Crystal & Case & Functional & Remark & Thermodynamic threshold energy at 0 K [eV] \\
\hline
the gas-phase dissociative ionization e⁻ + ReF5 → ReF4 + F⁺ + 2 e⁻ & - & B2GP-PLYP-D3(BJ)//ωB97X-D3(BJ) & not checked against measurements & 21.43 \\
gas-phase dissociative electron attachment e⁻ + Ru(chd)(CO)2 → Ru(CO)2⁻ + chd & chd: 1,3-cyclohexadiene & ωB97M-V//ωB97X-D3(BJ) & not checked against measurements & 1.52 \\
gas-phase dissociative electron attachment e⁻ + HfCl2(OEt) → HfCl(OEt)⁻ + Cl & - & B2GP-PLYP-D3(BJ)//ωB97X-D3(BJ) & not checked against measurements & 4.42 \\
gas-phase dissociative electron attachment e⁻ + AlMe2(OEt) → AlMe(OEt)⁻ + CH3 & - & B2GP-PLYP-D3(BJ)//ωB97X-D3(BJ) & not checked against measurements & 2.42 \\
the gas-phase dissociative ionization e⁻ + CH2tBu → Me2C=CH2 + CH3⁺ + 2 e⁻ & parent molecule: neopentyl radical & CCSD(T)//ωB97X-D3(BJ) & not checked against measurements & 10.64 \\
dissociative electron capture by W(OH) in the gas phase to form W⁻ and OH & - & r2SCAN-D4//ωB97X-D3(BJ) & not checked against measurements; includes a large, rough spin-orbit shift; a ground state's spin is unsure & 3.33 \\
the gas-phase ion-pair formation e⁻ + HfF4(SMe2) → HfF3(SMe2)⁺ + F⁻ + e⁻ & - & PBE0-D3(BJ)//ωB97X-D3(BJ) & not checked against measurements & 9.25 \\
the gas-phase ion-pair formation e⁻ + Ti(OtBu)2 → Ti(OtBu)⁺ (rearranged) + OtBu⁻ + e⁻ & - & ωB97M-V//ωB97X-D3(BJ) & not checked against measurements & 9.22 \\
dissociative electron capture by gaseous Ta(NH$_{2}$)$_{2}$ to form the Ta(NH$_{2}$)⁻ anion and neutral NH$_{2}$ & - & r2SCAN-D4//ωB97X-D3(BJ) & not checked against measurements & 4.07 \\
the gas-phase dissociative ionization e⁻ + ZrCl3Br → ZrCl2Br⁺ + Cl + 2 e⁻ & - & ωB97M-V//ωB97X-D3(BJ) & not checked against measurements & 12.68 \\
gas-phase formation of a rearranged O$_{2}$CH⁺ ion via e⁻ + Fe(O$_{2}$CH)$_{2}$ → Fe(O$_{2}$CH) + O$_{2}$CH⁺ + 2e⁻ & - & B2GP-PLYP-D3(BJ)//ωB97X-D3(BJ) & not checked against measurements; a ground state's spin is unsure & 12.45 \\
gas-phase dissociative ionization e⁻ + 4-FC6H4NH2 → C6H5FN⁺ (SMILES [NH]c1ccc(F)cc1) + H + 2 e⁻ & parent molecule: 4-fluoroaniline & B2GP-PLYP-D3(BJ)//ωB97X-D3(BJ) & this method's mean absolute error is over its lab check's limit & 11.63 \\
gas-phase dissociative ionization e⁻ + GeH2Et2 → GeH2Et + C2H5⁺ + 2 e⁻ & - & PBE0-D3(BJ)//ωB97X-D3(BJ) & not checked against measurements & 11.24 \\
gas-phase electron–RuO$_{3}$F$_{2}$ collision process yielding the RuO$_{2}$F$_{2}$⁺ fragment ion, a neutral O atom and 2 free electrons & - & PBE0-D3(BJ)//ωB97X-D3(BJ) & not checked against measurements & 12.70 \\
dissociative ionization of gaseous VOF$_{2}$ into VOF + F⁺ + 2 e⁻ by electron impact & - & CCSD(T)//ωB97X-D3(BJ) & not checked against measurements; some of this molecule's thresholds have a large triples correction & 23.15 \\
gas-phase dissociative electron attachment e⁻ + MoCl5(NHMe2) → MoCl4(NHMe2) + Cl⁻ & - & B2GP-PLYP-D3(BJ)//ωB97X-D3(BJ) & not checked against measurements & -1.54 \\